Simulation summary

Calculations on AgAuSe in Cc with r2SCAN+rVV10 shifted to the HSE06 gap yield a refractive index (589 nm, nearly ⊥ bc plane) of 3.33, a refractive index at 589 nm at 7° to the c axis of 3.45 and a refractive index nb at 589 nm of 3.78.

With r2SCAN+rVV10 shifted to the HSE06 gap, we obtain for Fr3Hg2Cl2F5 in I4/mmm an ordinary index no at 589 nm (E ⊥ c) of 1.76 and an index of refraction for c-polarized light (589 nm) of 1.84.

With r2SCAN shifted to the HSE06 gap, we obtain for Zn2SrAs2 in Pnma, #62 an index of refraction along a at a wavelength of 589 nm of 4.40, a refractive index nb at 589 nm of 3.65 and an index of refraction for c-polarized light (589 nm) of 4.29.

With r2SCAN+U+rVV10 shifted to the HSE06 gap, we obtain for MnCsI2Cl in P4/mmm, #123 an ordinary index no at 589 nm (E ⊥ c) of 2.10 and an index of refraction for c-polarized light (589 nm) of 1.97.

Calculations on C13H13ClN2O3 in P21, #4 with r2SCAN+rVV10 shifted to the HSE06 gap yield an index of refraction at 16° to the a-axis for a wavelength of 589 nm of 1.68, a refractive index nb at 589 nm of 1.83 and a refractive index at 589 nm at 13° to the c axis of 1.96.

With r2SCAN+U+rVV10 shifted to the HSE06 gap, we obtain for Ta2CrF12 in P-1, #2 a refractive index at 589 nm at 9° to the c axis of 1.56, an index of refraction at 589 nm along a principal axis tilted 24° from b of 1.57 and an index of refraction at 42° to the a-axis for a wavelength of 589 nm of 1.58.

Calculations on Ga2SbTe4Cl7 in P21/c, #14 with r2SCAN+rVV10 shifted to the HSE06 gap yield a refractive index nb at 589 nm of 2.61, a refractive index at 589 nm at 41° to the c axis of 2.66 and an index of refraction at 15° to the a-axis for a wavelength of 589 nm of 2.85.

With r2SCAN shifted to the HSE06 gap, we obtain for SrS2O7 in P-1 an index of refraction at 589 nm along a principal axis tilted 45° from b of 1.47, a refractive index at 589 nm at 35° to the c axis of 1.47 and an index of refraction at 28° to the a-axis for a wavelength of 589 nm of 1.48.

Calculations on CuTmB5O10 in Ibam, #72 with r2SCAN shifted to the HSE06 gap yield an index of refraction along a at a wavelength of 589 nm of 1.61, a refractive index nb at 589 nm of 1.72 and an index of refraction for c-polarized light (589 nm) of 1.71.

Calculations on Fr2KNiF6 in I4/mmm with r2SCAN+U shifted to the HSE06 gap yield an ordinary index no at 589 nm (E ⊥ c) of 1.63 and an index of refraction for c-polarized light (589 nm) of 1.56.

Calculations on PuPbBr6 in C2/m, #12 with r2SCAN+rVV10 shifted to the HSE06 gap yield a refractive index at 589 nm at 25° to the c axis of 2.05, a refractive index nb at 589 nm of 2.20 and an index of refraction at 41° to the a-axis for a wavelength of 589 nm of 2.28.

Calculations on Cd4PoSe3 in Pmm2, #25 with r2SCAN+rVV10 shifted to the HSE06 gap yield an index of refraction along a at a wavelength of 589 nm of 2.80, a refractive index nb at 589 nm of 2.83 and an index of refraction for c-polarized light (589 nm) of 2.84.